Simulation summary

We ran DD-PBE0 on HSE06 geometries on Co on Ti's site in tetragonal SrTiO3 (space group I4/mcm) (charge -1, spin 2, about C1 symmetry, nucleus: Co with 6 O at 1.85 to 2.03 Å, part of the defect and with the most spin) (remark: not checked against measurements; the ground state is unsure; some of the distortion may be the host's own) and found that its CQ(⁵⁹Co) is 167 MHz.
We ran PBEsol on HSE06 geometries on Co on Hf's site in HfSiO4 (space group I41/amd) (charge +1, spin 3, about C1 symmetry, nucleus: Co with 5 O at 1.93 to 2.13 Å, part of the defect and with the most spin) (remark: not checked against measurements; a lower, rearranged state exists; the ground state is unsure) and found that its CQ(⁵⁹Co) is 57.0 MHz.